Calculated properties

Si(CH₃)(OSiH₃)₃ + S(O)₂(OH)(OOH) reaction yielding Si(OCH₃)(OSiH₃)₃ + H₂SO₄ in water, solutes in molecular (undissociated) form, 1 M in pure water, implicit solvation only | DLPNO-CCSD(T)/CBS//B3LYP-D4 plus ωB97M-V/SMD solvation (remark: checked against only a few measurements) | free-energy change ΔG from reactants to products at 25 °C: -352.5 kJ/mol
adsorption system of HBr on hydroxylated Al₂O₃(0001) (α phase), 15.3 bridging OH nm^-2, coverage 0.73 × 10¹⁴ cm⁻², molecular state | RPBE-D3//r2SCAN+rVV10 (remark: not checked against measurements; at best metastable, as a reacted form is lower in r2SCAN+rVV10) | adsorption energy, defined as E(adsorbate/surface) − E(surface) − E(free adsorbate): -0.38 eV
gaseous MoMe(CO)3, name: tricarbonyl(methyl)molybdenum | binary-encounter-Bethe (BEB) theory on Hartree-Fock orbitals with an ωB97M-V threshold (remark: not checked against measurements; Hartree-Fock's electronic state may differ from DFT's) | total ionisation cross section σ_ion for 8 eV electrons: 0.0238 Å² | total ionisation cross section σ_ion for 10 eV electrons: 0.428 Å² | total ionisation cross section σ_ion for 12 eV electrons: 1.20 Å² | total ionisation cross section σ_ion for 15 eV electrons: 2.41 Å² | total ionisation cross section σ_ion for 20 eV electrons: 5.05 Å² | total ionisation cross section σ_ion for 30 eV electrons: 9.87 Å²
hydroxylated (0001) slab of hexagonal La₂O₃ bearing 10.0 OH per square nanometer of surface, reaction O-H* + O-Hf(NEtMe)3* → (O)2Hf(NEtMe)2* + HNEtMe (later ligand exchange; following O-H* + Hf(NEtMe)4 → O-Hf(NEtMe)3* + HNEtMe; the grafted Hf is bonded to one O and one OH of the surface), 1.20 nm² surface cell | HSE06-D3(BJ)//r2SCAN+rVV10 (remark: r2SCAN+rVV10 missed its lab check on barriers) | activation energy: 0.26 eV | E_b,rev referenced to the adsorbed products: 0.71 eV | energetic span δE, max(E_j − E_i) with state j after state i, desorption included: 0.84 eV
clean Ru(0001) surface, reaction [C2H3O2]* + Ru(tmm)(CO)3 → [C2H3O2]Ru(tmm)(CO)2* + CO (Ru(tmm)(CO)3 = tricarbonyl(trimethylenemethane)ruthenium) at a full inhibitor layer of acetic acid (bound by AcOH → C2H3O2* + ½ H2; 7.6 per nm²), 1.57 nm² supercell | optB88-vdW//r2SCAN+rVV10 (remark: not checked against measurements) | E(adsorbed products) − E(separated reactants): 1.19 eV | ΔE_rxn (separated reactants → separated products): 1.37 eV
amorphous In-Ga-Zn-O (In:Ga:Zn = 5:1:3), In atom (bonded to 6 O at 2.10 to 2.52 Å), quenched structure 1, no defects | r2SCAN with semicore states (remark: such values missed their lab check, which had only other elements; a learned potential made the glass) | ¹¹⁵In quadrupole coupling C_Q (eQV_zz/h): 287 MHz
lone W adatom on 1.5% biaxially compressed Cu(111) | RPBE (remark: the same calculation in r2SCAN+rVV10 missed its lab check on metal adatoms) | energy of adsorption from the free atom (negative for stable adsorption): -2.556 eV
one Ta atom on a substrate-free 1H-TaS₂ single layer with an isolated S vacancy in the upper atomic plane of S | RPBE on rev-vdW-DF2 geometries (remark: the same calculation in r2SCAN+rVV10 missed its lab check) | binding energy at the most stable site, relative to the free atom (positive = bound): 6.05 eV | E_TS (through-sheet penetration, free atom = 0): -3.83 eV | lowest-energy-site energy with respect to an adatom on the pristine monolayer: 0.33 eV | energy of the penetration transition state referenced to the adatom on the pristine sheet: 2.55 eV